The Cl–vacancy complex in molybdenum (space group Im-3m) (Cl coordinated by 9 Mo) was studied in r²SCAN, where its lowest of the three local vibrational mode energies of Cl (host atoms fixed) equals 23 meV, its second-lowest of the three local vibrational mode energies of Cl (host atoms fixed) equals 27 meV and its vibrational quantum hν of Cl in a rigid host (stiffest of three modes) equals 27 meV.